Computed values

DFT-PBEsol predicts that monoclinic K2NaH2F [Cm] (+2.4% (001) biaxial strain, out-of-plane dimension fixed) (remark: without LO-TO splitting) has a top zone-centre optical mode of 855 cm-1. DFT-r2SCAN gives tetragonal AlNbO4 [I-4m2] (-1% (001) biaxial strain) (remark: without LO-TO splitting) a top zone-centre optical mode of 738 cm-1. DFT-r2SCAN gives rhombohedral In4GaP3Sb2 [R3m] (pressurized to 8 GPa) (remark: without LO-TO splitting) a top zone-centre optical mode of 366 cm-1. DFT-r2SCAN predicts that tetragonal Mg2AgAlTe4 [I-42m] (remark: without LO-TO splitting) has a top zone-centre optical mode of 308 cm-1. DFT-PBEsol gives Rb2Ag2ThO4 [C2/m] (remark: without LO-TO splitting) a top zone-centre optical mode of 620 cm-1. DFT-PBEsol gives A15 V3Au [Pm-3n] (+2.4% biaxial strain in the (001) plane, other dimensions held) (remark: without LO-TO splitting) a top zone-centre optical mode of 227 cm-1. DFT (LDA) predicts that monoclinic Sn2TeSe6 [C2/m] (remark: without LO-TO splitting) has a top zone-centre optical mode of 244 cm-1. MACE-MPA-0 (machine-learned potential) gives tetragonal CuAlSe2 [P42/m] (remark: without LO-TO splitting) a top zone-centre optical mode of 392 cm-1. DFT-r2SCAN predicts that tetragonal FeSi2 [P4/mmm] (-2.4% (001) biaxial strain, out-of-plane dimension fixed) (remark: without LO-TO splitting) has a top zone-centre optical mode of 581 cm-1. SevenNet-l3i5 (machine-learned potential) gives tetragonal Hf3Ni2Cu [P4/mmm] (remark: without LO-TO splitting) a top zone-centre optical mode of 145 cm-1. SG4 gives orthorhombic Cs2Pb2I2Cl3Br [Amm2] (remark: without LO-TO splitting) a top zone-centre optical mode of 215 cm-1. DFT-PBEsol predicts that tetragonal B2NP [I-42d] (remark: without LO-TO splitting) has a top zone-centre optical mode of 924 cm-1. DFT-PBEsol gives tetragonal Cs2NbOF5 [I4mm] (remark: without LO-TO splitting) a top zone-centre optical mode of 871 cm-1. DFT-r2SCAN gives orthorhombic VIr (uniaxial strain ∥ [100]: -0.5%) (remark: without LO-TO splitting) a top zone-centre optical mode of 353 cm-1. HISS predicts that hexagonal TaSnSe2 [P-6m2] (remark: without LO-TO splitting) has a top zone-centre optical mode of 297 cm-1. DFT-r2SCAN predicts that cubic Sr6ZrO8 [Fm-3m] (pressurized to 4 GPa) (remark: without LO-TO splitting) has a top zone-centre optical mode of 583 cm-1.